tetragonal CaCdK<sub>2</sub>P<sub>2</sub> (space group No. 115); DFT-PBEsol (remark: doubtful); hole conductivity effective mass (directional harmonic mean) 0.889 mₑ
hexagonal C<sub>2</sub>SiTi (space group No. 186); GLLB-SC; hole conductivity effective mass (directional harmonic mean) 0.849 mₑ